Formula	Space group	Case	Theory	γ_surf [J m⁻²]
AlRb6Sb3	P2_1/m	(10-1) face	r2SCAN+rVV10	0.26
TlIr2Sm5	I4/mcm	(001) face	r2SCAN meta-GGA	0.79
Au6Cd8Al	R-3	(2-1-13) surface	r2SCAN meta-GGA	0.68
LiAlSi	F-43m	(311) surface	r2SCAN meta-GGA	1.16
Ti4Co25	I-43m	(211) surface	r2SCAN meta-GGA	2.51
Hg2SiF5	Cm	(110) face	r2SCAN+rVV10	0.36
Zn2Ba2Sb2O	P6_3/mmc	(11-24) face	r2SCAN+rVV10	0.82
ordered Hf0.75Zr0.25	P6_3/mmc	(30-31) face	r2SCAN meta-GGA	1.95